DFT results

| Compound | System | Theory | Closest O(ads)–Si(surf) contact [angstrom] | Intramolecular O–H bond length of the adsorbed species [angstrom] |
|---|---|---|---|---|
| OH/CoSi₂(111) (Si-terminated, Si precoverage 16.1 nm⁻²) | cell cross-section 1.12 nm^2 | rev-vdW-DF2 | 1.66 | 0.97 |